Calculated properties

Task: estimate the DFT-r2SCAN result for intermetallic Au$_{4}$Al$_{3}$Sn (space group #25).
Answer: closest Au–Al contact distance 2.53 Å and closest Au–Sn contact distance 2.70 Å

Q: What does DFT-r2SCAN give for intermetallic V$_{2}$MoPt (space group #123)?
A: The V/N is 14.4 Å^3/atom.

Q: What does DFT-r2SCAN give for W$_{3}$Ni$_{3}$C (tungsten nickel carbide) (space group #227)?
A: The tungsten 5d occupation number per atom is 4.9, the centre of gravity of the occupied W 5d states with respect to the Fermi energy is -3.36 eV, the nickel 3d occupation number per atom is 8.7, the centre of gravity of the occupied Ni 3d states with respect to the Fermi energy is -2.38 eV, the carbon 2p occupation number per atom is 3.4 and the centre of gravity of the occupied C 2p states with respect to the Fermi energy is -5.23 eV.

Q: What does DFT-r2SCAN give for NaCaBeSi2O6F (space group P212121)?
A: The conduction-band effective mass along a is 0.49 m₀, the electron effective mass along the b axis is 0.50 m₀ and the electron effective mass along the c axis is 0.54 m₀.

Task: estimate the r2SCAN+rVV10 result for C$_{8}$H$_{10}$N$_{2}$ (space group #14).
Answer: closest C–H contact distance 1.09 Å and closest C–N contact distance 1.16 Å

Q: What does DFT-HSE06 give for KZrPS$_{5}$ (space group #12)?
A: The theoretical E$_{g}$^dir is 2.84 eV and the theoretical energy gap including spin-orbit interaction is 2.68 eV.

Q: What does DFT-r2SCAN give for HfSn(BO$_{3}$)$_{2}$ (space group #148)?
A: The incompressibility is 116 GPa.

Task: estimate the DFT-r2SCAN result for KAuP$_{2}$ (potassium gold phosphide) (space group #15).
Answer: effective electron mass at 19° to the a* axis 0.21 m₀, electron effective mass along the b axis 0.37 m₀ and electron mass 19° off the c-axis 0.39 m₀

Task: estimate the DFT-r2SCAN result for intermetallic HfNiCuZn (space group #216).
Answer: theoretical VBM–CBM gap 0.00 eV

Q: What does r2SCAN+rVV10 shifted to the HSE06 gap give for C$_{13}$H$_{19}$NO (space group #9)?
A: The 589 nm refractive index along an indicatrix axis inclined at 29° to a is 1.63, the n$_{b}$(589 nm) is 1.66 and the principal index of refraction at λ = 589 nm with vibration direction 25° from c is 1.69.

Q: What does DFT-r2SCAN give for ScCo$_{3}$GeC (space group #191)?
A: The ⟨V$_{Bader}$⟩(Sc) is 10.7 Å3, the ⟨V$_{Bader}$⟩(Co) is 11.7 Å3, the ⟨V$_{Bader}$⟩(Ge) is 15.0 Å3 and the ⟨V$_{Bader}$⟩(C) is 8.1 Å3.

Task: estimate the DFT-r2SCAN result for MnPt$_{12}$Sb$_{3}$ (manganese platinum antimonide) (space group #123).
Answer: V/N 16.3 Å^3/atom